First-principles data

DFT-r2SCAN gives CaBaSi (Pnma) a density of 3.44 g/cm^3, a decomposition energy ΔE_d (compound minus competing phases) of -39 meV per atom and a cohesive energy of the solid of 3.46 eV atom⁻¹.